r2SCAN run on tetragonal Au2S4SnZn in I-42m, No. 121 finished: theoretical density = 6.489 g/cm^3, mean NN distance = 2.405 Å, lattice parameter a = 5.534 Å, lattice parameter c = 11.80 Å, mean S-site bond distance (CN = 4) = 2.452 Å
HSE03 run on trigonal TiS2 (titanium disulphide) in P-3m1, No. 164, with the lattice vectors of ZrS2 finished: calculated E_g^dir = 0.824 eV
PBEsol run on orthorhombic GaInSeTe in Ima2, No. 46, +2% isotropic strain within the (001) plane finished: longest Ga bond length in the first coordination shell = 2.659 Å, perpendicular strain ε_⊥ along the (001) normal = -1.416 %
PBEsol run on wurtzite aluminium antimonide in P63mc, No. 186, wurtzite input cell finished: relative energy (rocksalt phase = 0) = -148.6 meV/atom
rev-vdW-DF2 run on monoclinic BaS2Sn in P21/c, No. 14 finished: calculated energy gap = 1.7 eV [experiment: band gap 2.4 eV (monoclinic)]
PBEsol run on MnFe4Co3 in Pm finished: ΔE_f = 0.0 eV atom⁻¹
LDA run on BiSbSe2Te, 2D form, +2% equibiaxial in-plane strain finished: E(ε) − E(0) = 6.309 meV/atom, average in-plane stress (tensile positive) = 1.653 N/m
EAM (force field) run on tetragonal Co3Fe2Pt3 in P4mm, No. 99 finished: elastic stiffness coefficient c44 = 99.14 GPa, Poisson's ratio ν_H in the Hill approximation = 0.373, longitudinal acoustic velocity (polycrystalline average) = 4.269 km s⁻¹, aggregate shear-wave velocity V_S = 1.922 km s⁻¹, Debye characteristic temperature from elastic data = 278.9 K
PET-OMAD-S (machine-learned potential) run on rhombohedral B2NP in R3m, No. 160, -0.75% isotropic strain within the (0001) plane finished: E(ε) − E(0) = 1.462 meV/atom, mean in-plane stress σ_∥ (positive = tensile) = -3.598 GPa
PBE run on SrCo9P5 in P63/mmc finished: lattice parameter a = 6.679 Å, lattice parameter c = 9.878 Å
rev-vdW-DF2 run on hexagonal ClGa2Sb in P-6m2, No. 187 finished: density of states within about 0.2 eV of the Fermi energy = 0.260 states/eV per atom
PBE+D3(BJ) run on trigonal S4SnTi in P-3m1, No. 164, -2.4% isotropic strain within the (0001) plane finished: E(ε) − E(0) = 13.25 meV/atom, mean in-plane stress σ_∥ (positive = tensile) = -4.376 GPa